| compound | symmetry | case | functional | remark | result |
|---|---|---|---|---|---|
| ordered In$_{0.2}$Al$_{0.8}$P$_{0.8}$As$_{0.2}$ | No. 44 | neutral P vacancy (VP) (site 2 of 4), 30 atoms/cell | HSE | doubtful | calculated gap between filled and empty levels 0.000 eV; net spin moment of the cell 0.500 μB; largest spin moment on one atom 0.026 μB |
| NaLi2Nb3Rh3In3 | Imm2 | - | DFT-LDA | doubtful: it includes the strain energy of another functional's geometry | energy of formation -0.28 eV per atom |
| Mn2Rh3Ge | P-3m1 | (11-20) surface, 4.2 Å film | r²SCAN | - | net moment 1.59 μB per atom |
| TiNbMoCo | No. 216 | - | HISS | - | density of states within about 0.4 eV of the Fermi level 0.294 states/eV per atom |
| IrPdSi2 | Pmc21 | (010) surface, 18.2 Å film | r²SCAN | - | surface energy 1.96 J/m² |
| YBiO$_4$ | No. 15 | (010) slab, 11.0 Å thin film | r²SCAN | - | surface energy 1.43 J/m² |
| Y$_5$IrRhO$_{12}$ | No. 5 | - | vdW-DF-C09 | - | net moment 0.04 μB per atom |
| ordered Ta$_{1.5}$Nb$_{0.5}$Mo | No. 123 | neutral Nb on the Ta site (NbTa) (8-fold site), pure-element reservoirs, 24-atom supercell | r2SCAN+SOC | doubtful: it includes the strain energy of another functional's geometry | defect formation energy 0.14 eV |